{"formula": "InGaZnO4 (amorphous)", "case": "Ga atom (bonded to 5 O; 2.80 Å from the defect) at an O vacancy (charge +2; the missing O was bonded to 2 In, 1 Ga and 1 Zn; nearest metals In at 2.3 Å, Zn at 2.4 Å, In at 2.5 Å, Ga at 2.8 Å and Zn at 3.3 Å)", "xc": "DFT-r2SCAN", "remark": "not checked against measurements; a learned potential made the glass; without the cell's charged background, about 0.2 eV higher per unit of positive charge; with the core hole its sign may differ", "Ga 1s binding energy shift in the initial-state approximation, relative to the Ga mean in the pristine film [eV]": 0.31, "Ga 1s BE shift (initial state only, same atom, defective minus pristine) [eV]": -0.10}